compound	theory	remark	standard deviation over sites beside voids of the energy as two hydroxyls less that as the whole molecule [eV]
one added water molecule (whole or as two hydroxyls) in amorphous In-Zn oxide (In:Zn = 5:1)	HSE06 (relaxed in HSE06)	a learned potential made the glass; not checked against measurements, and a related check on crystals missed	0.38
H2O/2OH defect from one additional water molecule in reduced-density a-InGaZnO$_4$ (4.75 g/cm³)	HISS	a learned potential made the glass; not checked against measurements, and a related check on crystals missed	0.33